3C-SiC (F-43m), In on Si's site, charge -1, no free-carrier scattering, 1e20 defects/cm³ / PBEsol (partly with r²SCAN force constants) + T-matrix and Boltzmann transport (remark: the same calculation in r2SCAN missed its lab check on dopants that give free carriers; the defect's scattering is probably a little low; may not be converged in the phonon mesh; from a small supercell, whose images affect the defect strongly) / κL (300 K, defect IFC perturbation only): 341 W/(m·K)
wurtzite gallium nitride, calcium-for-gallium substitution (Ca_Ga), charge -1, no free-carrier scattering, averaged over directions / HSE06 (partly with r²SCAN force constants) + T-matrix and Boltzmann transport (remark: the same calculation in r2SCAN missed its lab check on dopants that give free carriers; the defect's scattering is probably a little low) / lattice contribution to the thermal conductivity at 300 K with 1 × 10¹⁷ defects per cm³: 238 W/(m·K) / lattice thermal conductivity at 300 K for a defect concentration of 1 × 10¹⁸ cm⁻³: 236 W/(m·K) / κph (T = 300 K, n_def = 1 × 10¹⁹ cm⁻³): 217 W/(m·K) / κph (T = 300 K, N_def = 1 × 10²⁰ cm⁻³): 136 W/(m·K) / lattice part of the thermal conductivity at 300 K with 1 × 10²¹ defects per cm³: 48.0 W/(m·K)